First-principles data

Within r²SCAN+rVV10, β-GaS (P63/mmc) is found to have a longitudinal sound speed c_l of 4.13 km/s, a shear sound velocity of 2.41 km/s and a Debye temperature of 259 K. In the lab, GaS (P63/mmc) shows a Debye temperature of 215 K (hexagonal).
w-AlN was studied in revPBE, where its ion-clamped dielectric constant equals 4.57. Experiment gives it an electronic permittivity of 4.6.
Within MS2, cubic BiAgCs2Cl6 is found to have a compression modulus of 27 GPa.
Within rVV10, Bi4GeTe7 (P-3m1) is found to have a heat of formation of -0.2 eV per atom. Experiment gives it a formation enthalpy of -231.7 kJ/mol (298 K, EMF).